First-principles data

Task: estimate the DFT-r2SCAN result for δ-molybdenum mononitride (space group P6₃mc) (+1.6% (0001) biaxial strain, out-of-plane dimension fixed) (remark: doubtful).
Answer: strain energy 11.29 meV per atom

Q: What does PET-OMat-S (machine-learned potential) give for trigonal Cu₂CdSnO₄ (space group P-3m1) (ε_biax = +2.4% in the (0001) plane)?
A: The strain energy is 6.367 meV per atom and the half-trace of the in-plane stress tensor (compression negative) is 2.750 GPa.

Task: estimate the PET-OMat-S (machine-learned potential) result for tetragonal FeCo₃PtNi₃ (space group P4mm) (uniaxially strained by +2% along [001]).
Answer: strain energy 2.058 meV per atom and uniaxial tensile stress (negative in compression) 2.872 GPa

Task: estimate the DFT-PBEsol result for monoclinic ScAlO₃ (scandium aluminate) (space group Cm) (-2.4% [100] uniaxial strain, lateral dimensions fixed).
Answer: strain energy 3.929 meV per atom and uniaxial tensile stress (negative in compression) -4.836 GPa

Task: estimate the MEAM (force field) result for Pd (palladium) (ε_biax = -1% in the (001) plane).
Answer: strain energy 1.431 meV per atom and half-trace of the in-plane stress tensor (compression negative) -1.603 GPa

Q: What does PET-MAD-S 1.6+D3(BJ) (machine-learned potential) give for monoclinic ordered ZnS₀.₈₇₅Se₀.₁₂₅ (space group Pm) (uniaxially strained by +3% along [010])?
A: The strain energy is 4.580 meV per atom and the uniaxial tensile stress (negative in compression) is 2.551 GPa.

Task: estimate the SevenNet-0 (machine-learned potential) result for tetragonal Sr₂HfRuO₆ (space group P4/mmm) (ε_biax = -2.4% in the (100) plane).
Answer: strain energy 12.76 meV per atom and half-trace of the in-plane stress tensor (compression negative) -6.562 GPa

Task: estimate the Stillinger-Weber (force field) result for zincblende cadmium sulphide (space group F-43m) (+3% shear, axes [001] and [110]).
Answer: strain energy 3.266 meV per atom and shearing stress (τ) 1.379 GPa

Q: What does DFT (LDA) give for tetragonal KLaTi₂O₆ (space group P4/mmm) (ε_biax = -1% in the (001) plane)?
A: The strain energy is 3.215 meV per atom and the half-trace of the in-plane stress tensor (compression negative) is -4.257 GPa.

Task: estimate the vdW-DF-C09 result for orthorhombic SnBr₂ (tin(II) bromide) (space group Pnma) (-3.6% (001) biaxial strain, out-of-plane dimension fixed).
Answer: strain energy 15.57 meV per atom and half-trace of the in-plane stress tensor (compression negative) -2.718 GPa

Task: estimate the DFT-PBEsol result for monoclinic TiSiO₄ (titanium orthosilicate) (space group P2) (uniaxially strained by -3.6% along [010]).
Answer: strain energy 4.375 meV per atom and uniaxial tensile stress (negative in compression) -2.143 GPa

Q: What does PBE+D3(BJ) give for ZrSnAs2I2 (space group P2/m) (+2% biaxial strain in the (100) plane) (remark: doubtful)?
A: The strain energy is 2.548 meV per atom.

Q: What does MACE-MPA-0 (machine-learned potential) give for orthorhombic PdNiGe₂ (space group Pmn2₁) (uniaxially strained by +3% along [001])?
A: The strain energy is 3.297 meV per atom and the uniaxial tensile stress (negative in compression) is 2.345 GPa.

Q: What does DFT-r2SCAN give for SnPbSi2Ge4 (space group I-4) (+2% biaxial strain in the (001) plane, other dimensions held)?
A: The strain energy is 8.444 meV per atom and the half-trace of the in-plane stress tensor (compression negative) is 2.649 GPa.

Q: What does PET-MAD-S 1.6 (machine-learned potential) give for orthorhombic KHg₂ (space group Imma) (+2.4% [100] uniaxial strain, lateral dimensions fixed)?
A: The strain energy is 1.673 meV per atom and the uniaxial tensile stress (negative in compression) is 0.693 GPa.

Task: estimate the PET-OMat-S (machine-learned potential) result for monoclinic Co₃NiSi₈ (space group C2/m) (ε_biax = +1.5% in the (100) plane).
Answer: strain energy 4.599 meV per atom and half-trace of the in-plane stress tensor (compression negative) 3.686 GPa